DFT results

formula & space group & case & functional & calculated smallest direct gap [eV] & measured \\
\hline
ZnO & - & under +2.25% shear between [0001] and [1-100] & HSEsol & 2.359 & unstrained ZnO (wurtzite, P63mc): band gap 3.37 eV \\
BeCd2O3 & Imm2 & (001)-plane biaxial strain: -0.8% & PBEsol & 0.443 & - \\
ordered ZnS0.2Te0.8 & R3m & under +3.38% shear between [11-20] and [0001] & DD-r2SCANH & 1.658 & - \\
RbScO2 & P63/mmc & +1% uniaxial strain along [1-100] & r2SCAN & 4.405 & - \\